rhombohedral Cl3MnNa (#148) by HSE06 hybrid DFT → maximum magnitude of the atomic-sphere moment μ(Mn) 4.51 μ_B
monoclinic Ga2S2Te (#9) by r2SCAN+rVV10 shifted to the HSE06 gap → long-wavelength limit of the optical refractive index n∞ 2.60, high-frequency dielectric constant 6.78, refractive index at a wavelength of 589 nm 2.82, birefringence Δn at long wavelengths 0.063, birefringence value (Δn) at λ = 589 nm 0.083, lowest photon energy with direct absorption coefficient α_dir ≥ 1 μm⁻¹ 2.59 eV
monoclinic C13H17N3O (#9) by r2SCAN+rVV10 → formation enthalpy -0.05 eV/atom
rhombohedral Ce4O8S2U (#166) by r2SCAN+rVV10 → dNN(U–O) 2.12 Å, dNN(Ce–O) 2.34 Å, dNN(Ce–S) 2.71 Å
ScMg2ZrCu2Au2 (P-4m2) by r2SCAN meta-GGA → dNN(Mg–Cu) 2.80 Å, dNN(Zr–Cu) 2.80 Å, dNN(Mg–Au) 2.82 Å, dNN(Sc–Au) 2.83 Å
monoclinic F3Ir2O2 (#15) by r2SCAN meta-GGA → magnitude of the Ir spin magnetic moment with spin-orbit coupling 0.07 μ_B
rhombohedral F6TeZn (#148) by r2SCAN meta-GGA → computed smallest direct band-gap energy Eg,dir 4.46 eV, bandgap calculated with spin–orbit coupling (SOC) 3.78 eV
triclinic C14H18N2OS (#2) by r2SCAN+rVV10 → atomic volume 9.5 Å3/atom